## NaKAuAs (space group Ama2)
PBEsol results
remark: without LO-TO splitting
top zone-centre optical mode: 223 cm⁻¹

## Cu₂InGaSe₄ (space group I4̄)
r2SCAN results
remark: without LO-TO splitting
top zone-centre optical mode: 309 cm⁻¹

## MgCd₂HgS₄ (space group Pm), [001] axis strained uniaxially by +2.4%
PBEsol results
remark: without LO-TO splitting
top zone-centre optical mode: 328 cm⁻¹

## In₄GaP₄Sb (space group R3m)
SevenNet-l3i5 (machine-learned potential) results
remark: without LO-TO splitting
top zone-centre optical mode: 340 cm⁻¹